the gas-phase silylation Ir(MeCp)(cod) + SiH4 → Ir(SiH3)(cod) + MeCpH (MeCpH: 1-methylcyclopentadiene, cod: 1,5-cyclooctadiene) was studied in transition-state theory with Eckart tunneling on ωB97M-V//ωB97X-D3(BJ) (remark: not checked against measurements; in ωB97M-V at 300 °C it's limited by the products' separation, so only an upper bound), where its log10 rate constant (cm3 molecule-1 s-1, 100 °C, high-P limit) equals -35.5, its log10 rate constant (cm3 molecule-1 s-1, 200 °C, high-P limit) equals -29.2, its log10 rate constant (cm3 molecule-1 s-1, 300 °C, high-P limit) equals -25.3 and its log10 rate constant (cm3 molecule-1 s-1, 400 °C, high-P limit) equals -23.2.
Within transition-state theory with Eckart tunneling on PW6B95-D3(BJ)//ωB97X-D3(BJ), the gas-phase formation of Si(CH$_3$)$_3$(OCH$_3$) and HCl from SiCl(CH$_3$)$_3$ and CH$_3$OH by protonolysis (remark: the same calculation in ωB97M-V missed its lab check on rates) is found to have a log10 rate constant (cm3 molecule-1 s-1, 100 °C, high-P limit) of -28.2, a log10 rate constant (cm3 molecule-1 s-1, 200 °C, high-P limit) of -25.3, a log10 rate constant (cm3 molecule-1 s-1, 300 °C, high-P limit) of -23.4 and a log10 rate constant (cm3 molecule-1 s-1, 400 °C, high-P limit) of -22.1.
Within transition-state theory with Eckart tunneling on CCSD(T)//ωB97X-D3(BJ), the abstraction reaction In(CH$_3$)$_3$ + H → In(CH$_2$)(CH$_3$)$_2$ + H$_2$ in the gas phase (remark: this method's rates of abstraction were about tenfold off measurements; its basis overbinds saddles with such heavy atoms, so the barrier is probably too low) is found to have a log10 rate constant (cm3 molecule-1 s-1, 100 °C, high-P limit) of -14.9, a log10 rate constant (cm3 molecule-1 s-1, 200 °C, high-P limit) of -14.0, a log10 rate constant (cm3 molecule-1 s-1, 300 °C, high-P limit) of -13.4 and a log10 rate constant (cm3 molecule-1 s-1, 400 °C, high-P limit) of -12.9.
Within transition-state theory with Eckart tunneling on PBE0-D3(BJ)//ωB97X-D3(BJ), the gas-phase addition pathway from MoO$_2$Cl$_2$ + H$_2$ to MoH(O)(OH)Cl$_2$ (remark: not checked against measurements; may be far slower at low pressure) is found to have a log10 rate constant (cm3 molecule-1 s-1, 100 °C, high-P limit) of -33.7, a log10 rate constant (cm3 molecule-1 s-1, 200 °C, high-P limit) of -29.4, a log10 rate constant (cm3 molecule-1 s-1, 300 °C, high-P limit) of -26.4 and a log10 rate constant (cm3 molecule-1 s-1, 400 °C, high-P limit) of -24.2.
Within transition-state theory with Eckart tunneling on ωB97M-V//ωB97X-D3(BJ), the gas-phase reaction CoCp(CO) + B(OH)(OSiH3)2 → CoH(OB(OSiH3)2)Cp(CO) (second reactant: a molecular model of boron's hydroxyl; surface modeled: silica) (remark: not checked against measurements; needs a change of spin, so may be far slower) is found to have a log₁₀ k$_∞$ at 100 °C (singlet PES, k$_∞$ in cm³ molec⁻¹ s⁻¹) of -29.7, a log₁₀ k$_∞$ at 200 °C (singlet PES, k$_∞$ in cm³ molec⁻¹ s⁻¹) of -27.0, a log₁₀ k$_∞$ at 300 °C (singlet PES, k$_∞$ in cm³ molec⁻¹ s⁻¹) of -25.2 and a log₁₀ k$_∞$ at 400 °C (singlet PES, k$_∞$ in cm³ molec⁻¹ s⁻¹) of -23.9.
Within transition-state theory with Eckart tunneling on PBE0-D3(BJ)//ωB97X-D3(BJ), the gas-phase ligand exchange Cu(dmap)2 + BH3 → CuH(dmap) + BH2OCH(CH2N(CH3)2)(CH3) (dmap: 1-dimethylamino-2-propoxide) (remark: not checked against measurements; in ωB97M-V at 300 °C it's limited by collisions, so only an upper bound; overstated, as the saddle lies below the reactants) is found to have a log10 rate constant (cm3 molecule-1 s-1, 100 °C, high-P limit) of -9.2, a log10 rate constant (cm3 molecule-1 s-1, 200 °C, high-P limit) of -9.2, a log10 rate constant (cm3 molecule-1 s-1, 300 °C, high-P limit) of -9.1 and a log10 rate constant (cm3 molecule-1 s-1, 400 °C, high-P limit) of -9.1.
Within transition-state theory with Eckart tunneling on ωB97M-V//ωB97X-D3(BJ), gas-phase abstraction from In(CH$_3$)$_3$ by CH$_3$ to form In(CH$_2$)(CH$_3$)$_2$ and CH$_4$ is found to have a log10 rate constant (cm3 molecule-1 s-1, 100 °C, high-P limit) of -19.3, a log10 rate constant (cm3 molecule-1 s-1, 200 °C, high-P limit) of -18.2, a log10 rate constant (cm3 molecule-1 s-1, 300 °C, high-P limit) of -17.3 and a log10 rate constant (cm3 molecule-1 s-1, 400 °C, high-P limit) of -16.6.
the gas-phase formation of Al(NH$_2$NH)(CH$_3$)$_2$ and H$_2$ from AlH(CH$_3$)$_2$ and N$_2$H$_4$ by protonolysis was studied in transition-state theory with Eckart tunneling on PBE0-D3(BJ)//ωB97X-D3(BJ) (remark: the same calculation in ωB97M-V missed its lab check on rates), where its log10 rate constant (cm3 molecule-1 s-1, 100 °C, high-P limit) equals -13.4, its log10 rate constant (cm3 molecule-1 s-1, 200 °C, high-P limit) equals -13.5, its log10 rate constant (cm3 molecule-1 s-1, 300 °C, high-P limit) equals -13.5 and its log10 rate constant (cm3 molecule-1 s-1, 400 °C, high-P limit) equals -13.5.
Within transition-state theory with Eckart tunneling on PW6B95-D3(BJ)//ωB97X-D3(BJ), the gas-phase abstraction Nb((CH3)3CN)(N(CH3)2)3 + H → Nb(CH3C(CH2)(CH3)N)(N(CH3)2)3 + H2 (remark: not checked against measurements) is found to have a log10 rate constant (cm3 molecule-1 s-1, 100 °C, high-P limit) of -14.9, a log10 rate constant (cm3 molecule-1 s-1, 200 °C, high-P limit) of -13.9, a log10 rate constant (cm3 molecule-1 s-1, 300 °C, high-P limit) of -13.3 and a log10 rate constant (cm3 molecule-1 s-1, 400 °C, high-P limit) of -12.8.
the gas-phase formation of W(HCOO)Cl$_5$ and HCl from WCl$_6$ and HCOOH by protonolysis was studied in transition-state theory with Eckart tunneling on ωB97M-V//ωB97X-D3(BJ) (remark: this method missed its lab check on rates; part of the path wasn't followed, so the barrier may be higher), where its log10 rate constant (cm3 molecule-1 s-1, 100 °C, high-P limit) equals -26.1, its log10 rate constant (cm3 molecule-1 s-1, 200 °C, high-P limit) equals -23.6, its log10 rate constant (cm3 molecule-1 s-1, 300 °C, high-P limit) equals -21.9 and its log10 rate constant (cm3 molecule-1 s-1, 400 °C, high-P limit) equals -20.7.
the gas-phase reaction MoF6 + cyclo[NHSiH2NHSiH2] → Mo(NHSiH2NHSiH2F)F5 (second reactant: a molecular model of a silazane ring of two Si; surface modeled: silicon nitride) was studied in transition-state theory with Eckart tunneling on PBE0-D3(BJ)//ωB97X-D3(BJ) (remark: not checked against measurements; a structure keeps a stray imaginary mode; overstated, as the saddle lies below the reactants), where its log10 rate constant (cm3 molecule-1 s-1, 100 °C, high-P limit) equals -14.0, its log10 rate constant (cm3 molecule-1 s-1, 200 °C, high-P limit) equals -14.3, its log10 rate constant (cm3 molecule-1 s-1, 300 °C, high-P limit) equals -14.4 and its log10 rate constant (cm3 molecule-1 s-1, 400 °C, high-P limit) equals -14.5.
the gas-phase reaction NH3 + Si(OH)3(Si(OH)3) → SiH(OH)3 + Si(OH)3(NH2) (second reactant: a molecular model of an oxygen vacancy, which is an Si-Si bond; surface modeled: silica) was studied in transition-state theory with Eckart tunneling on PW6B95-D3(BJ)//ωB97X-D3(BJ) (remark: not checked against measurements; another of the model's groups binds in the highest saddle, which may lie too low; one step's saddle wasn't found in DFT), where its log10 rate constant (cm3 molecule-1 s-1, 100 °C, high-P limit) equals -26.3, its log10 rate constant (cm3 molecule-1 s-1, 200 °C, high-P limit) equals -23.8, its log10 rate constant (cm3 molecule-1 s-1, 300 °C, high-P limit) equals -22.1 and its log10 rate constant (cm3 molecule-1 s-1, 400 °C, high-P limit) equals -21.0.
Within transition-state theory with Eckart tunneling on PBE0-D3(BJ)//ωB97X-D3(BJ), the gas-phase protolysis MoOCl4 + CH3CH(CH3)OH → MoO(CH3CH(CH3)O)Cl3 + HCl (remark: the same calculation in ωB97M-V missed its lab check on rates) is found to have a log10 rate constant (cm3 molecule-1 s-1, 100 °C, high-P limit) of -14.7, a log10 rate constant (cm3 molecule-1 s-1, 200 °C, high-P limit) of -14.8, a log10 rate constant (cm3 molecule-1 s-1, 300 °C, high-P limit) of -14.9 and a log10 rate constant (cm3 molecule-1 s-1, 400 °C, high-P limit) of -14.9.
the exchange reaction MoO$_2$Cl$_2$(g) + SiH$_2$I$_2$(g) → MoO$_2$ClI(g) + SiH$_2$ClI(g) was studied in transition-state theory with Eckart tunneling on r2SCAN-D4//ωB97X-D3(BJ) (remark: not checked against measurements), where its log10 rate constant (cm3 molecule-1 s-1, 100 °C, high-P limit) equals -28.8, its log10 rate constant (cm3 molecule-1 s-1, 200 °C, high-P limit) equals -25.9, its log10 rate constant (cm3 molecule-1 s-1, 300 °C, high-P limit) equals -24.1 and its log10 rate constant (cm3 molecule-1 s-1, 400 °C, high-P limit) equals -22.7.
the gas-phase abstraction Ru(CH2CHCHCH2)(PhEt) + OH → Ru(cyclo[C(CH2CH2)CHCHCHCHCH])(CH2CHCHCH2) + H2O (PhEt: ethylbenzene) was studied in transition-state theory with Eckart tunneling on r2SCAN-D4//ωB97X-D3(BJ) (remark: not checked against measurements; overstated, as the saddle lies below the reactants), where its log10 rate constant (cm3 molecule-1 s-1, 100 °C, high-P limit) equals -9.5, its log10 rate constant (cm3 molecule-1 s-1, 200 °C, high-P limit) equals -10.1, its log10 rate constant (cm3 molecule-1 s-1, 300 °C, high-P limit) equals -10.6 and its log10 rate constant (cm3 molecule-1 s-1, 400 °C, high-P limit) equals -11.0.
the gas-phase oxidative addition WCp2 + SiH2Cl2 → WH(SiHCl2)Cp2 was studied in transition-state theory with Eckart tunneling on ωB97M-V//ωB97X-D3(BJ) (remark: this method missed its lab check on rates; part of the path wasn't followed, so the barrier may be higher; needs a change of spin, so may be far slower; overstated, as the saddle lies below the reactants; may be far slower at low pressure; strong spin-orbit coupling is left out), where its log10 k (k in cm³ molecule⁻¹ s⁻¹, 100 °C, triplet path, high-pressure limit) equals -16.4, its log10 k (k in cm³ molecule⁻¹ s⁻¹, 200 °C, triplet path, high-pressure limit) equals -16.2, its log10 k (k in cm³ molecule⁻¹ s⁻¹, 300 °C, triplet path, high-pressure limit) equals -16.0 and its log10 k (k in cm³ molecule⁻¹ s⁻¹, 400 °C, triplet path, high-pressure limit) equals -15.9.
the reaction AlH(CH$_3$)$_2$(g) + SiH$_2$Cl$_2$(g) → AlH(SiHCl$_2$)(CH$_3$)(g) + CH$_4$(g) was studied in transition-state theory with Eckart tunneling on PBE0-D3(BJ)//ωB97X-D3(BJ) (remark: not checked against measurements), where its log10 rate constant (cm3 molecule-1 s-1, 100 °C, high-P limit) equals -28.1, its log10 rate constant (cm3 molecule-1 s-1, 200 °C, high-P limit) equals -25.3, its log10 rate constant (cm3 molecule-1 s-1, 300 °C, high-P limit) equals -23.4 and its log10 rate constant (cm3 molecule-1 s-1, 400 °C, high-P limit) equals -22.0.
Within transition-state theory with Eckart tunneling on PBE0-D3(BJ)//ωB97X-D3(BJ), the abstraction reaction SiH(CH$_3$)$_3$ + O → Si(CH$_3$)$_3$ + OH in the gas phase (remark: a lower saddle may exist) is found to have a log10 rate constant (cm3 molecule-1 s-1, 100 °C, high-P limit) of -9.3, a log10 rate constant (cm3 molecule-1 s-1, 200 °C, high-P limit) of -9.4, a log10 rate constant (cm3 molecule-1 s-1, 300 °C, high-P limit) of -9.5 and a log10 rate constant (cm3 molecule-1 s-1, 400 °C, high-P limit) of -9.7.
the reaction AlH(CH$_3$)$_2$(g) + SiH$_4$(g) → AlH(SiH$_3$)(CH$_3$)(g) + CH$_4$(g) was studied in transition-state theory with Eckart tunneling on PBE0-D3(BJ)//ωB97X-D3(BJ) (remark: not checked against measurements), where its log10 rate constant (cm3 molecule-1 s-1, 100 °C, high-P limit) equals -27.2, its log10 rate constant (cm3 molecule-1 s-1, 200 °C, high-P limit) equals -24.2, its log10 rate constant (cm3 molecule-1 s-1, 300 °C, high-P limit) equals -22.2 and its log10 rate constant (cm3 molecule-1 s-1, 400 °C, high-P limit) equals -20.7.
Within transition-state theory with Eckart tunneling on CCSD(T)//ωB97X-D3(BJ), the abstraction reaction HfF$_4$ + H → HfF$_3$ + HF in the gas phase (remark: not checked against measurements; strong spin-orbit coupling is left out; its basis overbinds saddles with such heavy atoms, so the barrier is probably too low) is found to have a log10 rate constant (cm3 molecule-1 s-1, 100 °C, high-P limit) of -24.2, a log10 rate constant (cm3 molecule-1 s-1, 200 °C, high-P limit) of -21.2, a log10 rate constant (cm3 molecule-1 s-1, 300 °C, high-P limit) of -19.2 and a log10 rate constant (cm3 molecule-1 s-1, 400 °C, high-P limit) of -17.9.
the abstraction reaction ReF$_6$ + H → ReF$_5$ + HF in the gas phase was studied in transition-state theory with Eckart tunneling on PW6B95-D3(BJ)//ωB97X-D3(BJ) (remark: not checked against measurements; strong spin-orbit coupling is left out), where its log10 rate constant (cm3 molecule-1 s-1, 100 °C, high-P limit) equals -11.9, its log10 rate constant (cm3 molecule-1 s-1, 200 °C, high-P limit) equals -11.5, its log10 rate constant (cm3 molecule-1 s-1, 300 °C, high-P limit) equals -11.2 and its log10 rate constant (cm3 molecule-1 s-1, 400 °C, high-P limit) equals -11.0.
the gas-phase oxidative addition RhCl(PF3) + NH3 → RhH(NH2)Cl(PF3) was studied in transition-state theory with Eckart tunneling on PW6B95-D3(BJ)//ωB97X-D3(BJ) (remark: the same calculation in ωB97M-V missed its lab check on rates; needs a change of spin, so may be far slower; may be far slower at low pressure), where its log₁₀ k$_∞$ at 100 °C (singlet PES, k$_∞$ in cm³ molec⁻¹ s⁻¹) equals -15.9, its log₁₀ k$_∞$ at 200 °C (singlet PES, k$_∞$ in cm³ molec⁻¹ s⁻¹) equals -15.5, its log₁₀ k$_∞$ at 300 °C (singlet PES, k$_∞$ in cm³ molec⁻¹ s⁻¹) equals -15.1 and its log₁₀ k$_∞$ at 400 °C (singlet PES, k$_∞$ in cm³ molec⁻¹ s⁻¹) equals -14.8.
the gas-phase reaction of NbCl₅ with (CH₃)₂NNH₂ to form Nb(CH₃N(CH₃)NH)Cl₄ by proton transfer and HCl elimination was studied in transition-state theory with Eckart tunneling on PBE0-D3(BJ)//ωB97X-D3(BJ) (remark: the same calculation in ωB97M-V missed its lab check on rates; overstated, as the saddle lies below the reactants), where its log10 rate constant (cm3 molecule-1 s-1, 100 °C, high-P limit) equals -12.8, its log10 rate constant (cm3 molecule-1 s-1, 200 °C, high-P limit) equals -13.3, its log10 rate constant (cm3 molecule-1 s-1, 300 °C, high-P limit) equals -13.6 and its log10 rate constant (cm3 molecule-1 s-1, 400 °C, high-P limit) equals -13.8.
Within transition-state theory with Eckart tunneling on ωB97M-V//ωB97X-D3(BJ), the reaction In(CH$_3$)$_3$(g) + SiH$_2$Cl$_2$(g) → In(SiHCl$_2$)(CH$_3$)$_2$(g) + CH$_4$(g) (remark: not checked against measurements) is found to have a log10 rate constant (cm3 molecule-1 s-1, 100 °C, high-P limit) of -34.7, a log10 rate constant (cm3 molecule-1 s-1, 200 °C, high-P limit) of -30.7, a log10 rate constant (cm3 molecule-1 s-1, 300 °C, high-P limit) of -27.9 and a log10 rate constant (cm3 molecule-1 s-1, 400 °C, high-P limit) of -26.0.
the gas-phase reaction MoO2Br2 + cyclo[OSiH2OSiH2] → MoO2(OSiH2OSiH2Br)Br (second reactant: a molecular model of a siloxane ring of two Si; surface modeled: silica) was studied in transition-state theory with Eckart tunneling on PW6B95-D3(BJ)//ωB97X-D3(BJ) (remark: not checked against measurements; overstated, as the saddle lies below the reactants), where its log10 rate constant (cm3 molecule-1 s-1, 100 °C, high-P limit) equals -14.7, its log10 rate constant (cm3 molecule-1 s-1, 200 °C, high-P limit) equals -14.7, its log10 rate constant (cm3 molecule-1 s-1, 300 °C, high-P limit) equals -14.7 and its log10 rate constant (cm3 molecule-1 s-1, 400 °C, high-P limit) equals -14.7.
Within transition-state theory with Eckart tunneling on PW6B95-D3(BJ)//ωB97X-D3(BJ), the reaction HfI$_4$(g) + Si$_2$H$_6$(g) → Hf(SiH$_3$)I$_3$(g) + SiH$_3$I(g) (remark: not checked against measurements) is found to have a log10 rate constant (cm3 molecule-1 s-1, 100 °C, high-P limit) of -30.4, a log10 rate constant (cm3 molecule-1 s-1, 200 °C, high-P limit) of -27.0, a log10 rate constant (cm3 molecule-1 s-1, 300 °C, high-P limit) of -24.8 and a log10 rate constant (cm3 molecule-1 s-1, 400 °C, high-P limit) of -23.2.
Within transition-state theory with Eckart tunneling on r2SCAN-D4//ωB97X-D3(BJ), the gas-phase reaction HCl + cyclo[NHSiH2NHSiH2] → NH2SiH2NHSiH2Cl (second reactant: a molecular model of a silazane ring of two Si; surface modeled: silicon nitride) (remark: not checked against measurements; a structure keeps a stray imaginary mode) is found to have a log10 rate constant (cm3 molecule-1 s-1, 100 °C, high-P limit) of -16.1, a log10 rate constant (cm3 molecule-1 s-1, 200 °C, high-P limit) of -15.5, a log10 rate constant (cm3 molecule-1 s-1, 300 °C, high-P limit) of -15.1 and a log10 rate constant (cm3 molecule-1 s-1, 400 °C, high-P limit) of -14.9.
the gas-phase reaction HfCpCl3 + SiCl(OSiH3)3 → HfCl4 + Si(OSiH3)3(cyclo[CHCHCHCHCH]) (second reactant: a molecular model of a chloride; surface modeled: silica) was studied in transition-state theory with Eckart tunneling on r2SCAN-D4//ωB97X-D3(BJ) (remark: not checked against measurements), where its log10 rate constant (cm3 molecule-1 s-1, 100 °C, high-P limit) equals -47.3, its log10 rate constant (cm3 molecule-1 s-1, 200 °C, high-P limit) equals -41.2, its log10 rate constant (cm3 molecule-1 s-1, 300 °C, high-P limit) equals -37.1 and its log10 rate constant (cm3 molecule-1 s-1, 400 °C, high-P limit) equals -34.2.
the abstraction reaction SiH$_2$I$_2$ + H → SiH$_2$I + HI in the gas phase was studied in transition-state theory with Eckart tunneling on PBE0-D3(BJ)//ωB97X-D3(BJ), where its log10 rate constant (cm3 molecule-1 s-1, 100 °C, high-P limit) equals -11.4, its log10 rate constant (cm3 molecule-1 s-1, 200 °C, high-P limit) equals -11.2, its log10 rate constant (cm3 molecule-1 s-1, 300 °C, high-P limit) equals -11.0 and its log10 rate constant (cm3 molecule-1 s-1, 400 °C, high-P limit) equals -10.8.
gas-phase abstraction from SiH$_2$I$_2$ by SiH$_3$ to form SiH$_2$I and SiH$_3$I was studied in transition-state theory with Eckart tunneling on r2SCAN-D4//ωB97X-D3(BJ), where its log10 rate constant (cm3 molecule-1 s-1, 100 °C, high-P limit) equals -16.0, its log10 rate constant (cm3 molecule-1 s-1, 200 °C, high-P limit) equals -15.5, its log10 rate constant (cm3 molecule-1 s-1, 300 °C, high-P limit) equals -15.1 and its log10 rate constant (cm3 molecule-1 s-1, 400 °C, high-P limit) equals -14.8.
Within transition-state theory with Eckart tunneling on PBE0-D3(BJ)//ωB97X-D3(BJ), the gas-phase formation of W(NH$_2$NH)Cl$_5$ and HCl from WCl$_6$ and N$_2$H$_4$ by protonolysis (remark: the same calculation in ωB97M-V missed its lab check on rates) is found to have a log10 rate constant (cm3 molecule-1 s-1, 100 °C, high-P limit) of -19.6, a log10 rate constant (cm3 molecule-1 s-1, 200 °C, high-P limit) of -18.4, a log10 rate constant (cm3 molecule-1 s-1, 300 °C, high-P limit) of -17.5 and a log10 rate constant (cm3 molecule-1 s-1, 400 °C, high-P limit) of -16.9.
Within transition-state theory with Eckart tunneling on r2SCAN-D4//ωB97X-D3(BJ), the gas-phase oxidative addition Ru(tmm)(CO)2 + SiH2Cl2 → Ru(SiH2Cl)(tmm)Cl(CO)2 (tmm: trimethylenemethane) (remark: the same calculation in ωB97M-V missed its lab check on rates; overstated, as the saddle lies below the reactants; may be far slower at low pressure; the pair may be trapped as a complex) is found to have a log10 rate constant (cm3 molecule-1 s-1, 100 °C, high-P limit) of -14.3, a log10 rate constant (cm3 molecule-1 s-1, 200 °C, high-P limit) of -14.6, a log10 rate constant (cm3 molecule-1 s-1, 300 °C, high-P limit) of -14.8 and a log10 rate constant (cm3 molecule-1 s-1, 400 °C, high-P limit) of -14.9.